Simulation summary

1. rhombohedral GdLiN2H2 in #166: r²SCAN+rVV10 magnetization M 0.00 Bohr magnetons per atom
2. rhombohedral ordered SeBr1.5Cl0.5 in #146: r²SCAN+D4 magnetization M 0.00 Bohr magnetons per atom
3. tetragonal potassium beryllium gallium arsenide KBeGaAs2 in #119: r²SCAN+rVV10 magnetization M 0.00 Bohr magnetons per atom
4. SrCo2As2 in I4/mmm: DFT (r2SCAN) magnetization M 0.00 Bohr magnetons per atom
5. monoclinic ordered Zr0.5Ti0.5Se2 in #10: r²SCAN+rVV10 magnetization M 0.00 Bohr magnetons per atom
6. trigonal Hg2TlSbTe4 in #164: r²SCAN+rVV10 magnetization M 0.00 Bohr magnetons per atom
7. Be2GaPTe2 in P63mc: DFT (r2SCAN) magnetization M 0.00 Bohr magnetons per atom
8. orthorhombic lithium iron fluoride LiFeF4 in #36: r²SCAN+U magnetization M 0.00 Bohr magnetons per atom
9. hexagonal europium gallium silicide EuGaSi in #187: DFT (r2SCAN) magnetization M 0.00 Bohr magnetons per atom
10. triclinic cesium lithium zinc bromide CsLiZn2Br6 in #1: r²SCAN+rVV10 magnetization M 0.00 Bohr magnetons per atom
11. LiSrBr3 in Pnma: r²SCAN+rVV10 magnetization M 0.00 Bohr magnetons per atom
12. tetragonal lanthanum osmium germanide LaOs2Ge2 in #139: r²SCAN+rVV10 magnetization M 0.00 Bohr magnetons per atom